Relaxed structures from a DFT study of these cases, among others:
- the reaction 1/2 Br2(g) → Br(surface) on initially bare Cu(100), after adsorbing 1.0 Br per nm²
- the reaction Br(g) → Br(surface) on initially bare Cu(100), after adsorbing 1.0 Br per nm²
- the reaction HBr(g) → Br(surface) + 1/2 H2(g) on initially bare Cu(100), after adsorbing 1.0 Br per nm²
- the removal of one surface atom as Cu(g) on initially bare Cu(100), after adsorbing 1.0 Br per nm²
- the removal of one surface atom as CuBr(g) on initially bare Cu(100), after adsorbing 1.0 Br per nm²
- the removal of one surface atom as Cu(g) on bare Cu(100)
- the reaction 1/2 Br2(g) → Br(surface) on initially bare Cu(100), after adsorbing 3.9 Br per nm²
- the reaction Br(g) → Br(surface) on initially bare Cu(100), after adsorbing 3.9 Br per nm²

They can include metastable forms and reference structures, such as a clean host or a free molecule. Learned potentials proposed many of the starting structures, and made any amorphous part.

The surface at one coverage (BrCu80), relaxed in r2SCAN+rVV10 with the first 32 atoms held:
81
Lattice="10.07 0 0 0 10.07 0 0 0 27" pbc="T T F"
Cu 1.259 1.259 2
Cu 3.776 1.259 2
Cu 6.294 1.259 2
Cu 8.811 1.259 2
Cu 1.259 3.776 2
Cu 3.776 3.776 2
Cu 6.294 3.776 2
Cu 8.811 3.776 2
Cu 1.259 6.294 2
Cu 3.776 6.294 2
Cu 6.294 6.294 2
Cu 8.811 6.294 2
Cu 1.259 8.811 2
Cu 3.776 8.811 2
Cu 6.294 8.811 2
Cu 8.811 8.811 2
Cu 0 0 3.78
Cu 2.518 0 3.78
Cu 5.035 0 3.78
Cu 7.552 0 3.78
Cu 0 2.518 3.78
Cu 2.518 2.518 3.78
Cu 5.035 2.518 3.78
Cu 7.552 2.518 3.78
Cu 0 5.035 3.78
Cu 2.518 5.035 3.78
Cu 5.035 5.035 3.78
Cu 7.552 5.035 3.78
Cu 0 7.552 3.78
Cu 2.518 7.552 3.78
Cu 5.035 7.552 3.78
Cu 7.552 7.552 3.78
Cu 1.259 1.261 5.565
Cu 3.772 1.263 5.568
Cu 6.298 1.263 5.568
Cu 8.812 1.261 5.565
Cu 1.259 3.776 5.561
Cu 3.774 3.776 5.565
Cu 6.296 3.776 5.565
Cu 8.811 3.776 5.561
Cu 1.259 6.294 5.561
Cu 3.774 6.293 5.565
Cu 6.296 6.293 5.565
Cu 8.811 6.294 5.561
Cu 1.259 8.809 5.565
Cu 3.772 8.807 5.568
Cu 6.298 8.807 5.568
Cu 8.811 8.809 5.565
Cu 0 0 7.337
Cu 2.523 0 7.344
Cu 7.547 0 7.344
Cu 5.035 2.512 7.344
Cu 0 5.035 7.338
Cu 5.035 5.035 7.337
Cu 5.035 7.558 7.344
Cu 5.035 0 7.354
Cu 0 2.533 7.361
Cu 2.504 2.531 7.368
Cu 7.567 2.531 7.368
Cu 2.502 5.035 7.361
Cu 7.568 5.035 7.361
Cu 0 7.537 7.361
Cu 2.504 7.538 7.368
Cu 7.566 7.538 7.368
Cu 1.257 1.242 9.071
Cu 8.813 1.242 9.071
Cu 3.774 1.261 9.08
Cu 6.296 1.261 9.08
Cu 1.289 3.747 9.137
Cu 8.781 3.746 9.137
Cu 3.793 3.778 9.071
Cu 6.278 3.778 9.071
Cu 1.288 6.323 9.136
Cu 3.792 6.292 9.071
Cu 6.277 6.292 9.071
Cu 8.781 6.324 9.136
Cu 1.257 8.827 9.071
Cu 3.774 8.809 9.08
Cu 6.296 8.809 9.08
Cu 8.813 8.827 9.071
Br -0.001 5.034 10.956

The surface at one coverage (Br4Cu80), relaxed in r2SCAN+rVV10 with the first 32 atoms held:
84
Lattice="10.07 0 0 0 10.07 0 0 0 27" pbc="T T F"
Cu 1.259 1.259 2
Cu 3.776 1.259 2
Cu 6.294 1.259 2
Cu 8.811 1.259 2
Cu 1.259 3.776 2
Cu 3.776 3.776 2
Cu 6.294 3.776 2
Cu 8.811 3.776 2
Cu 1.259 6.294 2
Cu 3.776 6.294 2
Cu 6.294 6.294 2
Cu 8.811 6.294 2
Cu 1.259 8.811 2
Cu 3.776 8.811 2
Cu 6.294 8.811 2
Cu 8.811 8.811 2
Cu 0 0 3.78
Cu 2.518 0 3.78
Cu 5.035 0 3.78
Cu 7.552 0 3.78
Cu 0 2.518 3.78
Cu 2.518 2.518 3.78
Cu 5.035 2.518 3.78
Cu 7.552 2.518 3.78
Cu 0 5.035 3.78
Cu 2.518 5.035 3.78
Cu 5.035 5.035 3.78
Cu 7.552 5.035 3.78
Cu 0 7.552 3.78
Cu 2.518 7.552 3.78
Cu 5.035 7.552 3.78
Cu 7.552 7.552 3.78
Cu 1.265 1.265 5.561
Cu 3.77 1.264 5.561
Cu 6.3 1.264 5.561
Cu 8.806 1.264 5.561
Cu 1.265 3.771 5.561
Cu 3.771 3.77 5.561
Cu 6.3 3.77 5.561
Cu 8.806 3.77 5.561
Cu 1.265 6.3 5.561
Cu 3.771 6.299 5.561
Cu 6.3 6.299 5.561
Cu 8.806 6.299 5.561
Cu 1.264 8.806 5.561
Cu 3.77 8.805 5.561
Cu 6.299 8.805 5.561
Cu 8.805 8.805 5.561
Cu 0 0 7.309
Cu 2.518 0 7.344
Cu 5.035 -0.001 7.309
Cu 7.552 -0.001 7.344
Cu 0 2.518 7.344
Cu 5.035 2.517 7.344
Cu 0 5.035 7.309
Cu 2.518 5.035 7.344
Cu 5.035 5.035 7.309
Cu 7.553 5.035 7.344
Cu 0 7.553 7.344
Cu 5.035 7.552 7.344
Cu 2.518 2.518 7.403
Cu 7.553 2.517 7.403
Cu 2.517 7.553 7.403
Cu 7.552 7.552 7.403
Cu 1.27 1.27 9.105
Cu 3.765 1.27 9.105
Cu 6.305 1.268 9.105
Cu 8.8 1.27 9.105
Cu 1.271 3.765 9.106
Cu 3.766 3.765 9.106
Cu 6.305 3.763 9.106
Cu 8.801 3.765 9.106
Cu 1.27 6.305 9.104
Cu 3.765 6.305 9.105
Cu 6.305 6.303 9.105
Cu 8.8 6.306 9.105
Cu 1.269 8.8 9.106
Cu 3.764 8.8 9.106
Cu 6.305 8.799 9.106
Cu 8.8 8.8 9.106
Br 10.068 0 10.945
Br 5.036 5.034 10.945
Br 10.069 5.033 10.945
Br 5.034 10.067 10.945

The surface at one coverage (Br8Cu80), relaxed in r2SCAN+rVV10 with the first 32 atoms held:
88
Lattice="10.07 0 0 0 10.07 0 0 0 27" pbc="T T F"
Cu 1.259 1.259 2
Cu 3.776 1.259 2
Cu 6.294 1.259 2
Cu 8.811 1.259 2
Cu 1.259 3.776 2
Cu 3.776 3.776 2
Cu 6.294 3.776 2
Cu 8.811 3.776 2
Cu 1.259 6.294 2
Cu 3.776 6.294 2
Cu 6.294 6.294 2
Cu 8.811 6.294 2
Cu 1.259 8.811 2
Cu 3.776 8.811 2
Cu 6.294 8.811 2
Cu 8.811 8.811 2
Cu 0 0 3.78
Cu 2.518 0 3.78
Cu 5.035 0 3.78
Cu 7.552 0 3.78
Cu 0 2.518 3.78
Cu 2.518 2.518 3.78
Cu 5.035 2.518 3.78
Cu 7.552 2.518 3.78
Cu 0 5.035 3.78
Cu 2.518 5.035 3.78
Cu 5.035 5.035 3.78
Cu 7.552 5.035 3.78
Cu 0 7.552 3.78
Cu 2.518 7.552 3.78
Cu 5.035 7.552 3.78
Cu 7.552 7.552 3.78
Cu 1.259 1.259 5.561
Cu 3.776 1.259 5.561
Cu 6.294 1.259 5.561
Cu 8.811 1.259 5.561
Cu 1.259 3.776 5.561
Cu 3.776 3.776 5.561
Cu 6.294 3.776 5.561
Cu 8.811 3.776 5.561
Cu 1.259 6.294 5.561
Cu 3.776 6.294 5.561
Cu 6.294 6.294 5.561
Cu 8.811 6.294 5.561
Cu 1.259 8.811 5.561
Cu 3.776 8.811 5.561
Cu 6.294 8.811 5.561
Cu 8.811 8.811 5.561
Cu 0 0 7.34
Cu 5.035 0 7.34
Cu 2.517 2.518 7.34
Cu 7.553 2.517 7.34
Cu 0 5.035 7.34
Cu 5.035 5.035 7.34
Cu 2.518 7.552 7.34
Cu 7.552 7.552 7.34
Cu 2.517 0 7.355
Cu 7.553 0 7.355
Cu 0 2.517 7.355
Cu 5.035 2.518 7.355
Cu 2.518 5.035 7.355
Cu 7.553 5.035 7.355
Cu 0 7.552 7.355
Cu 5.035 7.552 7.355
Cu 1.259 1.259 9.13
Cu 3.776 1.259 9.13
Cu 6.294 1.259 9.13
Cu 8.811 1.258 9.13
Cu 1.259 3.776 9.13
Cu 3.776 3.776 9.13
Cu 6.294 3.776 9.13
Cu 8.811 3.776 9.13
Cu 1.259 6.294 9.13
Cu 3.776 6.294 9.131
Cu 6.294 6.294 9.131
Cu 8.811 6.293 9.13
Cu 1.259 8.811 9.13
Cu 3.776 8.811 9.13
Cu 6.293 8.812 9.13
Cu 8.811 8.811 9.131
Br 2.518 -0.001 10.944
Br 7.552 0 10.944
Br 0 2.517 10.944
Br 5.034 2.518 10.944
Br 2.517 5.035 10.944
Br 7.553 5.034 10.944
Br -0.001 7.552 10.944
Br 5.035 7.552 10.944

The surface at one coverage (Br12Cu80, net moment 0.8 μB), relaxed in r2SCAN+rVV10 with the first 32 atoms held:
92
Lattice="10.07 0 0 0 10.07 0 0 0 27" pbc="T T F"
Cu 1.259 1.259 2
Cu 3.776 1.259 2
Cu 6.294 1.259 2
Cu 8.811 1.259 2
Cu 1.259 3.776 2
Cu 3.776 3.776 2
Cu 6.294 3.776 2
Cu 8.811 3.776 2
Cu 1.259 6.294 2
Cu 3.776 6.294 2
Cu 6.294 6.294 2
Cu 8.811 6.294 2
Cu 1.259 8.811 2
Cu 3.776 8.811 2
Cu 6.294 8.811 2
Cu 8.811 8.811 2
Cu 0 0 3.78
Cu 2.518 0 3.78
Cu 5.035 0 3.78
Cu 7.552 0 3.78
Cu 0 2.518 3.78
Cu 2.518 2.518 3.78
Cu 5.035 2.518 3.78
Cu 7.552 2.518 3.78
Cu 0 5.035 3.78
Cu 2.518 5.035 3.78
Cu 5.035 5.035 3.78
Cu 7.552 5.035 3.78
Cu 0 7.552 3.78
Cu 2.518 7.552 3.78
Cu 5.035 7.552 3.78
Cu 7.552 7.552 3.78
Cu 1.274 1.247 5.547
Cu 3.795 1.253 5.554
Cu 6.308 1.272 5.589
Cu 8.801 1.256 5.56
Cu 1.272 3.786 5.552
Cu 3.788 3.771 5.567
Cu 6.306 3.779 5.584
Cu 8.804 3.783 5.565
Cu 1.249 6.289 5.568
Cu 3.775 6.297 5.56
Cu 6.28 6.302 5.555
Cu 8.794 6.295 5.565
Cu 1.259 8.8 5.553
Cu 3.772 8.811 5.571
Cu 6.279 8.811 5.558
Cu 8.803 8.811 5.563
Cu 0.061 2.511 7.246
Cu 2.552 2.506 7.31
Cu 2.502 5.023 7.343
Cu 10.044 5.039 7.329
Cu 2.495 7.539 7.339
Cu 10.062 10.049 7.302
Cu 2.513 0.001 7.37
Cu 5.033 0.017 7.356
Cu 7.541 0.003 7.351
Cu 5.07 2.521 7.399
Cu 7.583 2.538 7.396
Cu 5.019 5.029 7.354
Cu 7.525 5.069 7.358
Cu 5.032 7.545 7.353
Cu 10.044 7.541 7.376
Cu 7.539 7.571 7.354
Cu 1.181 1.301 9.047
Cu 3.731 3.747 9.101
Cu 1.234 6.248 9.103
Cu 3.728 6.254 9.146
Cu 6.235 6.337 9.138
Cu 8.776 6.3 9.146
Cu 1.27 8.837 9.123
Cu 3.753 8.809 9.073
Cu 8.816 8.872 9.119
Cu 3.735 1.223 9.175
Cu 6.32 1.241 9.153
Cu 6.304 3.842 9.178
Cu 6.271 8.818 9.155
Br 9.334 2.795 9.46
Br 2.229 4.701 10.712
Br 5.112 2.509 10.9
Br 7.465 5.26 10.912
Br 0.139 7.588 10.914
Br 4.694 7.665 10.947
Br 7.588 10.019 10.861
Br 2.055 0.571 11.139
Cu 1.496 2.144 13.045
Br 9.294 2.594 13.044
Cu 0.475 4.37 13.65
Br 5.145 5.311 13.637
Cu 3.041 4.419 13.93
Br 3.475 2.138 14.184
Br 1.56 6.218 14.281

The surface at one coverage (Br12Cu80), relaxed in r2SCAN+rVV10 with the first 32 atoms held:
92
Lattice="10.07 0 0 0 10.07 0 0 0 27" pbc="T T F"
Cu 1.259 1.259 2
Cu 3.776 1.259 2
Cu 6.294 1.259 2
Cu 8.811 1.259 2
Cu 1.259 3.776 2
Cu 3.776 3.776 2
Cu 6.294 3.776 2
Cu 8.811 3.776 2
Cu 1.259 6.294 2
Cu 3.776 6.294 2
Cu 6.294 6.294 2
Cu 8.811 6.294 2
Cu 1.259 8.811 2
Cu 3.776 8.811 2
Cu 6.294 8.811 2
Cu 8.811 8.811 2
Cu 0 0 3.78
Cu 2.518 0 3.78
Cu 5.035 0 3.78
Cu 7.552 0 3.78
Cu 0 2.518 3.78
Cu 2.518 2.518 3.78
Cu 5.035 2.518 3.78
Cu 7.552 2.518 3.78
Cu 0 5.035 3.78
Cu 2.518 5.035 3.78
Cu 5.035 5.035 3.78
Cu 7.552 5.035 3.78
Cu 0 7.552 3.78
Cu 2.518 7.552 3.78
Cu 5.035 7.552 3.78
Cu 7.552 7.552 3.78
Cu 3.802 1.284 5.539
Cu 1.234 8.788 5.542
Cu 3.812 8.778 5.514
Cu 1.248 1.265 5.561
Cu 6.314 1.272 5.575
Cu 8.822 1.271 5.581
Cu 1.243 3.762 5.58
Cu 3.754 3.771 5.576
Cu 6.289 3.788 5.563
Cu 8.8 3.782 5.574
Cu 1.244 6.276 5.573
Cu 3.77 6.266 5.562
Cu 6.281 6.309 5.577
Cu 8.796 6.299 5.562
Cu 6.324 8.821 5.564
Cu 8.816 8.836 5.578
Cu 2.623 9.976 7.129
Cu 5.084 0.016 7.327
Cu 5.016 2.539 7.334
Cu 7.528 5.057 7.338
Cu 2.505 7.51 7.32
Cu 5.007 7.587 7.342
Cu 10.044 7.572 7.333
Cu 0.003 0.006 7.407
Cu 7.592 0.033 7.401
Cu 2.507 2.505 7.397
Cu 7.543 2.523 7.401
Cu 10.032 2.544 7.385
Cu 2.488 4.999 7.383
Cu 4.996 5.046 7.372
Cu 10.057 5.039 7.387
Cu 7.543 7.598 7.378
Br 1.801 0.651 9.118
Cu 6.191 1.329 9.134
Cu 6.25 3.834 9.12
Cu 3.715 6.345 9.132
Cu 6.25 6.342 9.111
Cu 8.757 6.336 9.114
Cu 1.19 6.386 9.111
Cu 3.71 8.884 9.11
Cu 6.243 8.878 9.147
Cu 3.756 3.716 9.18
Cu 1.245 3.782 9.209
Cu 8.784 3.797 9.157
Cu 8.876 8.835 9.208
Cu 8.801 1.26 9.258
Br 4.945 0.131 10.814
Br 2.38 7.625 10.784
Br 7.43 2.669 10.935
Br 4.995 5.163 10.903
Br 9.935 5.152 10.918
Br 7.445 7.593 10.907
Br 2.482 2.961 11.201
Br 9.601 0.053 11.311
Cu 1.085 1.326 12.789
Br 2.511 9.672 13.655
Br 9.754 2.96 13.873
Cu 3.429 1.6 14.059
Cu 1.864 3.485 14.078
Br 4.088 3.711 14.586

The surface at one coverage (Br16Cu80), relaxed in r2SCAN+rVV10 with the first 32 atoms held:
96
Lattice="10.07 0 0 0 10.07 0 0 0 27" pbc="T T F"
Cu 1.259 1.259 2
Cu 3.776 1.259 2
Cu 6.294 1.259 2
Cu 8.811 1.259 2
Cu 1.259 3.776 2
Cu 3.776 3.776 2
Cu 6.294 3.776 2
Cu 8.811 3.776 2
Cu 1.259 6.294 2
Cu 3.776 6.294 2
Cu 6.294 6.294 2
Cu 8.811 6.294 2
Cu 1.259 8.811 2
Cu 3.776 8.811 2
Cu 6.294 8.811 2
Cu 8.811 8.811 2
Cu 0 0 3.78
Cu 2.518 0 3.78
Cu 5.035 0 3.78
Cu 7.552 0 3.78
Cu 0 2.518 3.78
Cu 2.518 2.518 3.78
Cu 5.035 2.518 3.78
Cu 7.552 2.518 3.78
Cu 0 5.035 3.78
Cu 2.518 5.035 3.78
Cu 5.035 5.035 3.78
Cu 7.552 5.035 3.78
Cu 0 7.552 3.78
Cu 2.518 7.552 3.78
Cu 5.035 7.552 3.78
Cu 7.552 7.552 3.78
Cu 6.295 1.258 5.548
Cu 8.798 3.789 5.55
Cu 1.26 6.293 5.548
Cu 3.763 8.824 5.55
Cu 8.821 1.244 5.571
Cu 1.261 1.256 5.566
Cu 3.766 1.263 5.565
Cu 1.273 3.767 5.57
Cu 3.778 3.775 5.599
Cu 6.289 3.787 5.566
Cu 3.786 6.279 5.571
Cu 6.296 6.291 5.566
Cu 8.801 6.298 5.565
Cu 1.254 8.821 5.566
Cu 6.308 8.802 5.57
Cu 8.813 8.81 5.599
Cu 5.061 0.026 7.302
Cu 5.026 2.524 7.327
Cu 7.526 2.491 7.301
Cu 10.018 2.57 7.289
Cu 7.616 4.975 7.315
Cu 0.027 5.061 7.302
Cu 2.491 7.525 7.302
Cu 4.983 7.606 7.289
Cu 10.061 7.559 7.328
Cu 2.581 10.009 7.315
Cu 0.011 0.017 7.387
Cu 2.499 2.506 7.384
Cu 2.534 5.018 7.414
Cu 5.047 5.052 7.387
Cu 7.534 7.541 7.383
Cu 7.567 10.054 7.414
Cu 6.241 1.314 9.075
Cu 8.818 1.37 9.098
Cu 3.826 3.72 9.115
Cu 1.148 3.767 9.097
Cu 1.207 6.346 9.075
Cu 3.785 6.406 9.098
Cu 6.182 8.804 9.098
Cu 8.859 8.756 9.115
Br 1.674 0.813 9.342
Br 6.705 5.844 9.342
Br 9.237 3.349 10.455
Br 4.202 8.386 10.456
Br 5.059 2.466 10.858
Br 2.588 4.963 10.92
Br 0.025 7.502 10.855
Br 7.624 9.998 10.923
Br 1.463 1.01 12.788
Cu 9.846 2.716 12.764
Br 6.51 6.055 12.786
Cu 4.813 7.753 12.763
Cu 3.8 1.585 13.015
Cu 5.943 3.693 12.951
Cu 8.856 6.632 12.99
Cu 0.895 8.713 12.967
Cu 7.461 0.076 13.464
Cu 2.427 5.105 13.462
Br 7.727 2.394 13.881
Br 0.108 4.841 13.872
Br 2.694 7.426 13.881
Br 5.142 9.874 13.879
Br 3.972 3.58 14.355
Br 8.994 8.613 14.366
